Simulation summary

Rb2Li2PuO4 (space group C2/m) was studied in HSE06 hybrid DFT, where its theoretical smallest direct band-gap energy Eg,dir equals 3.61 eV.